{"compound": "Si4C", "space_group": "C2/m", "system": "neutral C vacancy, 30-atom cell", "method": "r²SCAN", "N(E) within ~0.4 eV of EF [states/eV per atom]": 0.148}
{"compound": "Zr2N2O", "space_group": "I4/mmm", "system": "(100) surface, 6.0 Å film", "method": "DFT-LDA", "remark": "doubtful: it includes the strain energy of another functional's geometry", "E_surf [J m-2]": 1.27}
{"compound": "Sc₃RuAg₂", "space_group": "#123", "system": "neutral V_Sc defect (14-fold site), 24-atom supercell", "method": "r²SCAN", "N(E) within ~0.4 eV of EF [states/eV per atom]": 0.575}
{"compound": "ZrPd5Ga", "space_group": "P4/mmm", "system": "neutral Pd-on-Ga antisite, 28-atom cell, from the pure elements", "method": "GGA-PBEsol", "defect formation enthalpy ΔHf [eV]": 3.32}
{"compound": "Sr₂NiSi₃", "space_group": "#25", "system": "neutral V_Si defect (next to 2 Ni and 1 Si), relative to the pure elements, supercell of 24 atoms", "method": "r²SCAN", "defect formation enthalpy ΔHf [eV]": 2.38}
{"compound": "UTi2O6", "space_group": "C2/m", "method": "optPBE-vdW", "magnetic moment [Bohr magnetons per atom]": 0.22}
{"compound": "chalcopyrite cadmium tin diarsenide", "space_group": "#122", "expt.": "a = 6.084, c = 11.916 Å (chalcopyrite)", "method": "r²SCAN", "remark": "doubtful: the k-mesh, or the interpolation on it, may be too coarse", "a-axis lattice constant [Å]": 6.198, "lattice parameter c [Å]": 11.86}
{"compound": "HfZrTiVTe8", "space_group": "Cm", "method": "HSE06+D3(BJ)", "calculated bandgap energy [eV]": 0.00}
{"compound": "Hg2Zn5S6Se", "space_group": "P1", "system": "neutral Zn vacancy (site 3 of 5), 28-atom cell", "method": "HSE", "remark": "doubtful: the run may have ended in a false, metastable or unconverged electronic or spin state", "calculated largest eigenvalue gap in the neighborhood of the Fermi level [eV]": 1.873, "calculated HOMO-LUMO gap [eV]": 0.000}
{"compound": "quaternary Heusler MnRhCoSn", "space_group": "F-43m", "method": "DFT-LDA", "remark": "doubtful: it includes the strain energy of another functional's geometry", "formation enthalpy [eV per atom]": -0.10}
{"compound": "Pd₂AuAg₂In₂", "space_group": "#12", "method": "HSE03", "N(E) within ~0.2 eV of EF [states/eV per atom]": 0.270}
{"compound": "Ta₁₂SnAu₃", "space_group": "#202", "method": "optB88-vdW", "remark": "doubtful: it includes the strain energy of another functional's geometry", "energy relative to the composition-weighted average of Ta₃Sn and Ta₃Au in their Pm3̄n forms [meV/atom]": 6.317}
{"compound": "LaPt4Zn6", "space_group": "P-6m2", "system": "Mg substituting for Zn (11-fold site), 1 in 18", "method": "r²SCAN", "a-axis lattice constant [Å]": 7.287, "lattice parameter c [Å]": 4.063, "doped-site bond distance d_avg, averaged over the 11 nearest neighbours [Å]": 2.829, "relative variation of the volume per atom [%]": 0.636}
{"compound": "Mg₂HgZn₂Se₅", "space_group": "#160", "method": "r²SCAN", "formation enthalpy [eV per atom]": -0.95}
{"compound": "PtNi₂Cu₃(112̄0) surface", "space_group": "#156", "system": "7.8 Å thick", "method": "MACE-MPA-0 (machine-learned potential)", "E_surf [J m-2]": 1.82}
{"compound": "Zr₃NbBi", "space_group": "#12", "method": "r²SCAN", "volume per atom [Å³ per atom]": 22.9}
{"compound": "Sr₃Al₂Sn₄", "space_group": "#12", "system": "In_Al defect, substituted fraction x = 1/6", "method": "HSE", "remark": "doubtful: it includes the strain energy of another functional's geometry", "energy of substitution [eV]": 0.01}
{"compound": "cubic mercury difluoride(110) surface", "system": "15.7 Å thick", "method": "vdW-DF", "ionization energy [eV]": 7.43}
{"compound": "Ca₂Cu₂PAs(112̄0) surface", "space_group": "#187", "system": "4.1 Å thick", "method": "N12-SX", "remark": "doubtful: it includes the strain energy of another functional's geometry", "E_surf [J m-2]": 1.06}
{"compound": "Au₂Zn₂In", "space_group": "#139", "system": "Pb_In defect, substituted fraction x = 1/5", "method": "r²SCAN", "energy of substitution [eV]": 0.02}
{"compound": "MgSn₃Zn₂O₆", "space_group": "#8", "system": "neutral V_Sn defect (site 1 of 3), relative to the pure elements, supercell of 24 atoms", "method": "SevenNet-0+D3(BJ) (machine-learned potential)", "defect formation enthalpy ΔHf [eV]": 3.34}
{"compound": "Ta₄Mo", "space_group": "#87", "method": "PET-OMAD-S (machine-learned potential)", "remark": "without LO-TO splitting", "highest-frequency Γ mode without LO–TO splitting [cm⁻¹]": 212}
{"compound": "K₂TiSnO₆", "space_group": "#99", "system": "Mn_Ti defect, substituted fraction x = 1/4", "method": "r²SCAN", "a-axis lattice constant [Å]": 3.708, "lattice parameter c [Å]": 11.19, "mean separation between the doped site and its nearest neighbour (NN) [Å]": 1.579, "relative variation of the volume per atom [%]": -2.488}
{"compound": "SnGeSi₁₀", "space_group": "#25", "system": "Bi_Sn defect, substituted fraction x = 1/4", "method": "r²SCAN", "a-axis lattice constant [Å]": 3.925, "unit-cell edge length b [Å]": 3.933, "lattice parameter c [Å]": 16.69, "doped-site bond distance d_avg, averaged over the 4 nearest neighbours [Å]": 2.654, "relative variation of the volume per atom [%]": 0.274}